DFT results

hexagonal lanthanum(III) oxide, C<sub>O</sub>, total magnetization (μB): 2 for q = 0, 1 for q = -1
functional: r2SCAN
remark: the host also self-traps holes; from an extrapolated curve; such barriers missed their lab check, and real ones can be far lower
classical hole-capture energy barrier from the crossing of the configuration-coordinate curves, initial charge -1: 0.97 eV

dissociation of adsorbed HCOOH into adsorbed HCOO and H on O-precovered Ru(0001) (5.9 O atoms per nm²), 1.02 nm² of surface per periodic cell
functional: optB88-vdW//rev-vdW-DF2
remark: not checked against measurements
reaction energy for separately adsorbed reactants and products: -0.40 eV

amorphous phase of In-Ga-Zn-O with 10:1:1 cation stoichiometry, O atom (neighbours Ga at 2.06 Å (which has 4 O), In at 2.18 Å (5 O), In at 2.18 Å (6 O), In at 2.21 Å (6 O); 3.72 Å from the defect) at an O vacancy holding one H (charge -1; as H on metal; the missing O was bonded to 4 In; nearest metals In at 2.0 Å, In at 2.5 Å, In at 2.5 Å, Ga at 2.7 Å and In at 3.2 Å)
functional: r2SCAN ΔSCF
remark: not checked against measurements; a learned potential made the glass; it may ionize in a larger cell; metals trap two of the electrons, and in HSE06 such forms are almost never as stable as charge +1; includes a lasting rearrangement of the glass; without the cell's charged background, about 0.2 eV higher per unit of positive charge
O 1s core-level binding energy shift relative to the O average in the defect-free film: 0.29 eV

F-covered Si(100)-p(2×1) with all dimers doubly occupied (one F per dimer Si), C atom (in C5H2F6O2; bonded to 3 F and C; C-F 1.34 Å, C-C 1.52 Å) of reacted hexafluoroacetylacetone (enol) (inserted into a surface Si-Si bond), at a coverage of 0.85/nm²
functional: r2SCAN ΔSCF on r2SCAN+rVV10 geometries
remark: its lab check passed, but had no case like this; other products may be lower
BE(C 1s) relative to E<sub>vac</sub> of the surface prior to adsorption (single-line experimental calibration): 297.77 eV

the first intermediate in the aqueous cleavage of the Si-Si bond of SiF3-Si(OH)3 (a cluster model of silicon) by HF, 3 further explicit waters, etchant at 1 mol/L, associative path; at this point: adduct
functional: ωB97M-V/SMD//B3LYP-D4
Wiberg bond order between the central Si and the leaving Si: 0.79
IAO partial charge of the central Si: 1.61 e
leaving-silicon IAO charge: 1.38 e
Si-O Wiberg bond order (new bond): 0.27

gallium(III) arsenide in F-43m, ordered alloy with Si substituting for 1 of 8 Ga atoms, neutral Ga<sub>7</sub>SiAs<sub>8</sub> supercell, space group F-43m, (111)[11-2] shear, all other stress components relaxed
functional: RPBE
true shear stress at a shear strain of 21%: 3.43 GPa
true shear stress at a shear strain of 24.5%: 3.82 GPa
true shear stress at a shear strain of 28%: 4.13 GPa
true shear stress at a shear strain of 31.5%: 4.35 GPa
true shear stress at a shear strain of 35%: 4.50 GPa
true shear stress at a shear strain of 38.5%: 4.55 GPa

amorphous ternary oxide containing gallium and zinc in a mole ratio of 1 to 2, O atom (bonded to 1 Ga and 2 Zn; 3.88 Å from the defect) at an O vacancy holding one H (charge +1; as H on metal; the missing O was bonded to 1 Ga and 3 Zn; nearest metals Ga at 1.8 Å, Zn at 2.3 Å, Zn at 2.4 Å, Zn at 2.5 Å and Zn at 3.6 Å)
functional: r2SCAN
remark: such values missed their lab check; a learned potential made the glass
¹⁷O QCC (C_Q): 5.36 MHz
electric field gradient asymmetry parameter: 0.61

SiH<sub>3</sub>CH<sub>3</sub> adsorbed on Si-terminated TaSi<sub>2</sub>(10-12) precovered with 9.2 Cl per nm², 1.53 nm² of surface per periodic cell
functional: rev-vdW-DF2
remark: this method missed its lab check on clean surfaces; the surface itself rearranges; the layer has a lower arrangement that the search missed; may include a further rebuilding of the surface; the layer is metastable
adsorption energy E<sub>ads</sub> (negative = bound): -0.26 eV

aluminum nitride, Mg<sub>Al</sub>-V<sub>N</sub> complex, charge -1, spin 1/2, about Cs symmetry, nucleus: Al with 4 N at 1.88 to 1.89 Å, 3.04 Å from the atom with the most spin
functional: DD-PBE0 on HSE06 geometries
integrated spin magnetization in the atom's Voronoi volume: 0.009 electrons

substitutional F on the O site in amorphous Ga-Zn-O (Ga:Zn = 1:1), O site originally coordinated by Ga (1.89 Å) and three Zn (1.94, 1.97 and 2.05 Å)
functional: HSE06
remark: a learned potential made the glass; not checked against measurements; one site in one model; includes a lasting rearrangement of the glass
Fermi level, counted upwards from the conduction band minimum, at which the ion takes two electrons and parts into a neutral O vacancy and a distant ion (charge +1): -0.09 eV

bare (001) surface of C54-TiSi<sub>2</sub>, intact adsorbed Ti(NMe2)4, at a coverage of 0.64/nm²
functional: r2SCAN on r2SCAN+rVV10 geometries
remark: the thin slab distorts; the surface is metastable, as it has a lower form; partly dissociated, with a bond stretched by over 18%
work function after adsorption: 3.20 eV

Mn diffusion along the coincidence interface of Cu(001) with TiN(001), 13:9 lattice match, 33.7° rotation, strains of 1.5% and 1.5% in TiN
functional: PBEsol
remark: the same calculation in r2SCAN missed its lab check; an idealized interface; may depend on the cell's width
E<sub>a</sub> along [110], with any defect formation energy included: 1.76 eV
E<sub>a</sub> along [-110], with any defect formation energy included: 1.76 eV
activation energy in the easiest direction minus the bulk value: -0.27 eV
activation enthalpy of s·δ·D<sub>gb</sub> relative to volume diffusion, lowest-energy direction: -0.80 eV

abstraction Nb(CH<sub>3</sub>)<sub>3</sub>Cl<sub>2</sub>(g) + Cl(g) → Nb(CH<sub>2</sub>)(CH<sub>3</sub>)<sub>2</sub>Cl<sub>2</sub>(g) + HCl(g)
functional: r2SCAN-D4//ωB97X-D3(BJ)
remark: the same calculation in ωB97M-V missed its lab check on activation energies; the saddle lies below the separated products
enthalpy of activation at 298 K (doublet pathway, from separated reactants): -51.1 kJ/mol

amorphous phase of In-Ga-Zn-O with 1:1:2 cation stoichiometry, In atom (neighbours O at 2.07, 2.12, 2.17, 2.20, 2.45 and 2.48 Å; nearest metal Ga at 3.09 Å; 4.79 Å from the defect) at an O vacancy holding one H (charge 0; as H on metal; the missing O was bonded to 2 In and 2 Zn; nearest metals In at 2.0 Å, Zn at 2.1 Å, In at 2.2 Å, Zn at 2.2 Å and Zn at 3.5 Å)
functional: LAK on r2SCAN geometries
remark: not checked against measurements; a learned potential made the glass; the isotropic part lacks core polarization; this form is never the stable one in HSE06
isotropic hyperfine parameter a for In-115: 59.2 MHz
¹¹⁵In HFCC (smallest-magnitude principal component): 58.0 MHz
intermediate-magnitude principal value of the ¹¹⁵In hyperfine tensor: 58.1 MHz
¹¹⁵In A-tensor principal value (largest by absolute value): 61.6 MHz

hydroxylated (-111) surface of monoclinic HfO<sub>2</sub>, with 2.3 terminal and 2.3 bridging OH per nm², after 3.1 OH per nm² have been exchanged for Cl, one impact of a neutral 25 eV Ar atom, perpendicular incidence, aimed 0.1 Å off the highest Hf atom, path 1.87 Å from O (at the top) and 0.10 Å from Hf (1.0 Å below the top), substrate at 0 K, at maximum force on the projectile
functional: RPBE on r2SCAN geometries
remark: not checked against measurements; one trajectory, not a mean
potential energy relative to the slab at rest and the projectile at infinity: 20.84 eV

dissociation of adsorbed N<sub>2</sub>O into adsorbed NO and N on Rh(111) with 1.9 preadsorbed Cp ligands per nm², 1.57 nm² of surface per periodic cell
functional: r2SCAN+rVV10//rev-vdW-DF2
remark: the same calculation in rev-vdW-DF2 missed its lab check on clean surfaces' barriers; the slab's lower magnetic state isn't used
activation energy (E<sub>a</sub>) relative to the adsorbed reactant state: 0.42 eV
reverse E<sub>a</sub> relative to isolated adsorbed products: 2.39 eV
E<sub>TS</sub> − E(gas-phase reactant): -0.52 eV